Simulation summary

* amorphous Tb1O0.91N0.39 on 4H-SiC: dielectric-dependent PBE0 (remark: a learned potential made the glass; 4f levels left out) computed insulator band gap 3.20 eV
* film of cubic Ba₂MgWO₆ (110) on tetragonal CuInS₂ (110): r2SCAN+rVV10 with HSE06 band edges valence band offset of Ba₂MgWO₆ with respect to CuInS₂ -2.28 eV, conduction band offset of Ba₂MgWO₆ with respect to CuInS₂ 0.821 eV
* (0001)-oriented ordered Ba₀.₅Sr₀.₅Pb₃ surface [#156]: r²SCAN surface energy per unit area 0.35 J m-2
* InAs/In₀.₆₂₅Ga₀.₃₇₅As₀.₈₁₂₅Sb₀.₁₈₇₅ heterojunction on In₀.₈₁Al₀.₁₉As(001): HSE06 with spin–orbit coupling conduction band offset of In₀.₆₂₅Ga₀.₃₇₅As₀.₈₁₂₅Sb₀.₁₈₇₅ with respect to InAs 0.119 eV, valence band offset of InAs with respect to In₀.₆₂₅Ga₀.₃₇₅As₀.₈₁₂₅Sb₀.₁₈₇₅ -0.134 eV, computed E_g(InAs) 0.313 eV, computed E_g(In₀.₆₂₅Ga₀.₃₇₅As₀.₈₁₂₅Sb₀.₁₈₇₅) 0.298 eV